| Compound | Space group | System | Functional | Remark | Result | expt. |
|---|---|---|---|---|---|---|
| hexagonal GaP | - | P = 2 GPa | DFT (PBEsol) | doubtful | electron band mass 0.18 m_0 | GaP (F-43m) at ambient pressure: electron mass 0.35 m_e (298 K) |
| MnCoPd2Ni8 | P-1 | +0.8% biaxial strain in the (001) plane | DFT (PBEsol) | - | N(E) within ~0.4 eV of EF 1.349 states/eV per atom; spin polarisation near the Fermi level -49.80 %; maximum atom-resolved spin moment 3.310 Bohr magnetons; elastic strain energy 1.780 meV/atom; average in-plane stress (σxx + σyy)/2 (tensile > 0) 3.040 GPa | - |
| Ba₂AlO₃Br | P4/nmm | - | DFT (PBEsol) | - | directionally averaged hole effective mass (harmonic mean) 1.590 m_0; Voigt–Reuss–Hill shear modulus 28.42 GPa; VRH Young's modulus 68.67 GPa; elastic stiffness coefficient c11 114.0 GPa; elastic stiffness coefficient c12 71.05 GPa | - |
| PbGe3 | I-42d | - | r2SCAN meta-GGA | - | calculated band gap Eg 0.0 eV | - |